{"formula": "CdZnS₂", "sg": "P4/mmm, no. 123", "xc": "HSE06 hybrid DFT", "remark": "doubtful: the cell and its end members may not have kept one structure", "excess enthalpy over a mechanical mixture of Fm3̄m CdS and Fm3̄m ZnS [meV atom⁻¹]": 53.31}
{"formula": "Cd₃ZnS₄", "sg": "Pm3̄m, no. 221", "xc": "DFT (PBEsol)", "remark": "doubtful: the cell and its end members may not have kept one structure", "excess enthalpy over a mechanical mixture of Fm3̄m CdS and Fm3̄m ZnS [meV atom⁻¹]": 38.27}
{"formula": "Zn3CdS4", "sg": "Pm-3m", "xc": "HSE06 hybrid DFT", "remark": "doubtful: the cell and its end members may not have kept one structure", "excess enthalpy over a mechanical mixture of Fm3̄m CdS and Fm3̄m ZnS [meV atom⁻¹]": 44.26}